Calculated properties

crystal	system	functional	remark	result
parallel bilayer of CdI2-type PbCl2 on InSe in AbbA AbC stacking	atomic planes listed from the bottom, A/B/C for anions, layers strained to share one in-plane unit cell	HSE06-D3(BJ) on r2SCAN+rVV10 geometries	not checked against measurements; sensitive to the layer spacing, which this method didn't relax	ΔE_stack (reference: AbbA BcA) 103.60 meV per unit cell
dissociation of adsorbed cyclo[CH₂CH₂CH₂CH₂CH₂] into cyclo[CH₂CH₂CH₂CH₂CH]* and H* on Cu(111)	-	optB88-vdW//rev-vdW-DF2	the same calculation in rev-vdW-DF2 missed its lab check	forward activation barrier from the adsorbed reactant 1.51 eV; E_a,app (from the gas-phase reactant) 0.97 eV